| Crystal | Functional | Remark | Result |
|---|---|---|---|
| gas-phase reaction PH3 + HF → PH2F + H2 | PBE0-D3(BJ) | - | reaction enthalpy at 298 K 20.4 kJ/mol; entropy change of the reaction at 298 K and 1 bar -10 J/(mol K) |
| insertion BCl₃(g) + SiH₂(g) → BCl₂SiH₂Cl(g) | CCSD(T)//ωB97X-D3(BJ) | - | enthalpy of reaction at 298 K -223.1 kJ/mol |
| the gas-phase reaction Be(OiPr)2 → Be(OH)(OiPr) + propene | CCSD(T)//PBE0-D3(BJ) | not checked against measurements | reaction enthalpy at 298 K 52.6 kJ/mol |
| gas-phase reaction CH3NHCH2CH2N(CH3)CH3 → CH3NHCH2CH2NCH3 + CH3 | ωB97M-V//PBE0-D3(BJ) | not checked against measurements | reaction enthalpy at 298 K 314.3 kJ/mol |